First-principles data

formula  space group  method  remark  ΔH_f [eV/atom]
LaIn2HgSi  #107  optB86b-vdW  doubtful: it includes the strain energy of another functional's geometry  -0.26